[r²SCAN] monoclinic hafnium(IV) oxide (P21/c, #14), Si–C complex (Si_{Hf}–C_{O}), charge +4, at a 3-fold site of O, C1 symmetry, atom: the defect's C, with 2 O and 1 Si as neighbours: largest eigenvalue of the on-site force-constant matrix (all other atoms held fixed) = 69.3 eV/Å², self-force constant along the middle principal axis with the rest of the lattice frozen = 58.1 eV/Å², minimum principal value of the onsite force-constant tensor Φii (all other atoms clamped) = 16.6 eV/Å²
[r²SCAN] beta-Ga2O3 (C2/m), interstitial O, charge +1, at a 3-fold site of O, C1 symmetry, atom: the defect's O, with 1 O and 1 Ga as neighbours: largest eigenvalue of the on-site force-constant matrix (all other atoms held fixed) = 41.6 eV/Å², self-force constant along the middle principal axis with the rest of the lattice frozen = 8.64 eV/Å², minimum principal value of the onsite force-constant tensor Φii (all other atoms clamped) = 4.24 eV/Å²
[r²SCAN] 4H-carborundum, H–Cl complex (H_{i}–Cl_{C}), 4H polytype, charge +2, Cs symmetry, atom: the defect's H, with 1 Si as neighbours (remark: the structure may be metastable in r2SCAN): largest eigenvalue of the on-site force-constant matrix (all other atoms held fixed) = 19.4 eV/Å², self-force constant along the middle principal axis with the rest of the lattice frozen = 6.98 eV/Å², minimum principal value of the onsite force-constant tensor Φii (all other atoms clamped) = 5.87 eV/Å², harmonic zero-point energy difference (H minus D) = 88 meV
[r²SCAN] α-quartz silicon(IV) oxide (P3221, #154), B–B complex (B_{Si}–B_{Si}), charge -1, C1 symmetry, atom: the defect's B with the shorter distance to its nearest O, with 4 O as neighbours: largest eigenvalue of the on-site force-constant matrix (all other atoms held fixed) = 34.5 eV/Å², self-force constant along the middle principal axis with the rest of the lattice frozen = 28.3 eV/Å², minimum principal value of the onsite force-constant tensor Φii (all other atoms clamped) = 14.7 eV/Å²
[r²SCAN] diamond cubic elemental silicon, O–Al complex (O_{i}–Al_{Si}), charge +1, C2v symmetry, atom: the defect's O, with 1 Al and 2 Si as neighbours: largest eigenvalue of the on-site force-constant matrix (all other atoms held fixed) = 18.3 eV/Å², self-force constant along the middle principal axis with the rest of the lattice frozen = 13.2 eV/Å², minimum principal value of the onsite force-constant tensor Φii (all other atoms clamped) = 3.65 eV/Å²